DFT results

FeCo4Ni (P3m1, No. 156), (11-20) surface, 4.9 Å film by HSE06 hybrid DFT (remark: doubtful: the run may have ended in a false, metastable or unconverged electronic or spin state) -> largest spin moment on one atom 3.339 μB
VBr2I (Cmcm, No. 63) by r2SCAN+D3(BJ)-ATM -> largest spin moment on one atom 1.953 μB
β-U2N3, (0001) surface, 5.7 Å film by HSEsol -> largest spin moment on one atom 1.381 μB
BaAg2IrF8 (P2/m, No. 10) by HSEsol -> largest spin moment on one atom 0.619 μB
Sn2MnTe4 (C2/m), (100) surface, 6.8 Å film by HSE12 -> largest spin moment on one atom 4.367 μB
Co3PtNi2 (P3m1), (11-20) surface, 6.4 Å film by HSE06 hybrid DFT -> largest spin moment on one atom 2.360 μB
Cr2Co3Ni3 (Pmmm, No. 47), Mn incorporated on the Ni sublattice (next to 6 Co, 4 Cr and 2 Ni), 1 in 12 by r2SCAN meta-GGA -> largest spin moment on one atom 3.000 μB
GdY3Cu2O8 (Amm2, No. 38) by r2SCAN meta-GGA -> largest spin moment on one atom 6.909 μB
K2MnCl4Br2 (I4/mmm, No. 139), (101) surface, 17.0 Å film by r2SCAN+rVV10 -> largest spin moment on one atom 3.063 μB
Mg5CuO6 (C2/m, No. 12), Au incorporated on the Cu sublattice, 1 in 4 by PBEsol+U -> largest spin moment on one atom 0.725 μB
ScInMnSe3 (Cmcm, No. 63), (110) surface, 7.4 Å film by HSE06 hybrid DFT (remark: not the ground state) -> largest spin moment on one atom 4.323 μB
post-perovskite NaZnF3, neutral vacant F site (site 1 of 2), 30-atom cell by AM05 -> largest spin moment on one atom 0.222 μB